Task: estimate the PET-OMAD-S (machine-learned potential) result for a neutral W vacancy (site 3 of 3) in W3Si5C8 [Cm] (32-atom cell, from the pure elements).
Answer: defect formation energy 1.85 eV

Q: What does MACE-MPA-0 (machine-learned potential) give for a neutral Mg monovacancy in GaMg2Pt9 [#123] (relative to the pure elements, supercell of 24 atoms)?
A: The defect formation energy is 3.30 eV.

Task: estimate the DFT (LDA) result for a neutral O vacancy (site 1 of 3) in HfSn3O8 [Immm] (24-atom cell, from the pure elements) (remark: doubtful: it includes the strain energy of another functional's geometry).
Answer: defect formation energy 4.75 eV

Task: estimate the DFT-HSE06 result for a neutral vanadium-on-Si antisite in vanadium disilicide (VSi2) [#139] (27-atom supercell, V-rich conditions) (remark: doubtful: it includes the strain energy of another functional's geometry).
Answer: defect formation energy 0.11 eV